nickel (Fm-3m), Br_i defect, ferromagnetic, most stable site, Br next to 6 Ni, host Ni displaced off the lattice sites by RPBE → nearest Br–Ni separation 2.10 Å, off-centre distance of bromine from the closest ideal nickel site (vacated) 1.10 Å